First-principles data

PBE predicts that PtPdNi$_2$Si$_4$ [Pm] ((100) biaxial strain, ε = -1%) has a first-shell Pt bond distance (max.) of 2.844 Å and a strain perpendicular to the (100) plane of 0.889 %.
revPBE gives SrCN$_2$ (strontium cyanamide) [R$\bar{3}$m] a computed band-gap energy of 0.0 eV.